gaseous In(NiPr2)3 / PBE0-D3(BJ) / min. d(In-N) (central atom–ligand): 2.047 Å / max. In-N bond length (central atom to ligand): 2.063 Å / intrinsic atomic orbital charge on the central In: 0.97 e / Bader partial charge on the In centre: 1.64 e
gaseous In(NHtBu)3 / PBE0-D3(BJ) / min. d(In-N) (central atom–ligand): 2.026 Å / max. In-N bond length (central atom to ligand): 2.037 Å / intrinsic atomic orbital charge on the central In: 1.01 e / Bader partial charge on the In centre: 1.60 e
gaseous In(iPr-amd), iPr-amd: N,N'-diisopropylacetamidinato / PBE0-D3(BJ) / min. d(In-N) (central atom–ligand): 2.319 Å / max. In-N bond length (central atom to ligand): 2.325 Å / intrinsic atomic orbital charge on the central In: 0.36 e / Bader partial charge on the In centre: 0.65 e